| compound | symmetry | system | experimental value | method | result |
|---|---|---|---|---|---|
| MoSe3 | P6322 | - | - | MS0 | density of electronic states g(E) within roughly 0.2 eV on either side of the Fermi level 0.657 states/eV per atom |
| Zr2GeC | R3m | at the lattice parameters of Ti2GeC | - | HSE06 | lowest zone-centre optic mode frequency (negative when imaginary) 162.4 cm⁻¹ |
| TaNb2Bi3 | I41md | - | - | r2SCAN | lowest zone-centre optic mode frequency (negative when imaginary) 33.23 cm⁻¹ |
| C40 VSi2 | - | - | band gap 0 eV (a metal, no gap) | HISS | theoretical electronic band gap 0.0 eV |
| Pt2AuZn3 | P4/mmm | under an applied pressure of 4.5 GPa | - | AM05 | V/N 14 Å³ per atom |
| GaAlN2 | P4/nmm | - | - | LDA | V/N 9 Å³ per atom |
| Be2ZnCdSe4 | Pm | - | - | B3LYP | theoretical electronic band gap 3.2 eV |
| Ag2S3Mo3O16 | C2 | - | - | r2SCAN | V/N 14 Å³ per atom |